Calculated properties

Compound & Symmetry & System & Functional & Energy of formation [eV/atom] \\
\hline
VSi17N24 & Pm & - & r2SCAN & -1.2 \\
Bi2Ge2S5 & P-3m1 & - & r2SCAN+rVV10 & -0.3 \\
Al2WN4 & Pc & - & r2SCAN & -1.0 \\
AsTeSe & Pm & - & optB86b-vdW & 0.0 \\
Ti2SiN4 & P-4m2 & - & r2SCAN & -1.4 \\
MgSc2SiSe6 & P-1 & - & r2SCAN+rVV10 & -1.4 \\
GaSb3O6 & P-1 & - & r2SCAN+rVV10 & -1.6 \\
SrZnSn5 & Cmc2_1 & - & r2SCAN & -0.2 \\
CoAlB & Pmmm & - & r2SCAN & -0.2 \\
Cu5NbO4 & P4/n & spin polarisation off & r2SCAN & -1.0 \\
FeSi3P5 & P1 & - & r2SCAN+rVV10 & -0.2 \\
NaSbBrF3 & R32 & - & r2SCAN & -2.2 \\